DFT results

* BaMoSe₃ [P6₃/mmc, no. 194]: PBEsol+DMFT largest paramagnetic-state d-shell local moment at long times 1.294 μ_B, largest unscreened (instantaneous) d-shell local moment 2.115 μ_B, quasiparticle mass enhancement 1/Z 2.779
* PdAuSn [F-43m, no. 216]: PBEsol+DMFT largest paramagnetic-state d-shell local moment at long times 0.022 μ_B, largest unscreened (instantaneous) d-shell local moment 0.668 μ_B, quasiparticle mass enhancement 1/Z 1.017
* Cr₂InC [P6₃/mmc, no. 194]: PBEsol+DMFT largest paramagnetic-state d-shell local moment at long times 0.529 μ_B, largest unscreened (instantaneous) d-shell local moment 2.017 μ_B, quasiparticle mass enhancement 1/Z 1.479
* Ca₂IrNi₃P₄ [P-4m2, no. 115], at 4 GPa: PBEsol+DMFT largest paramagnetic-state d-shell local moment at long times 0.146 μ_B, largest unscreened (instantaneous) d-shell local moment 0.996 μ_B, quasiparticle mass enhancement 1/Z 1.161
* V₅MnNi₄ [P4/mmm, no. 123]: PBEsol+DMFT largest paramagnetic-state d-shell local moment at long times 1.807 μ_B, largest unscreened (instantaneous) d-shell local moment 2.669 μ_B, quasiparticle mass enhancement 1/Z 2.053
* Cr3CP [Cmcm]: PBEsol+DMFT largest paramagnetic-state d-shell local moment at long times 0.586 μ_B, largest unscreened (instantaneous) d-shell local moment 1.984 μ_B, quasiparticle mass enhancement 1/Z 1.529
* Heusler MnCo2Si [Fm-3m], -1% biaxial strain in the (111) plane: PBEsol+DMFT largest paramagnetic-state d-shell local moment at long times 3.243 μ_B, largest unscreened (instantaneous) d-shell local moment 3.454 μ_B
* MgAg₂MnO₄ [P2/m, no. 10], -0.75% biaxial strain in the (001) plane: PBEsol+DMFT largest paramagnetic-state d-shell local moment at long times 2.982 μ_B, largest unscreened (instantaneous) d-shell local moment 3.176 μ_B